{"compound": "Mn3Al2B2(061)", "space_group": "#65", "system": "B-terminated, with Mn beneath", "method": "r²SCAN", "directionally averaged tensile surface stress [N/m]": 1.5}
{"compound": "ZrNiGa2", "space_group": "I4mm", "system": "(110) surface, ending in half a plane of Ni2Ga4 over Zr", "method": "r²SCAN", "directionally averaged tensile surface stress [N/m]": 2.2}